We ran PBEsol on the Σ29 (423)[11-2] symmetric tilt grain boundary in diamond-cubic Si (remark: from thin grains and few k-points, so it can be tenths of an eV off) and found that its highest occupied level relative to the bulk valence band maximum is -0.09 eV and its lowest empty level relative to the bulk conduction band minimum is 0.26 eV.